When Cd$_4$Zn$_3$Se$_7$ [No. 44] is calculated with PET-OMAD-S+D3(BJ) (machine-learned potential), the B$_0$ is 60 GPa.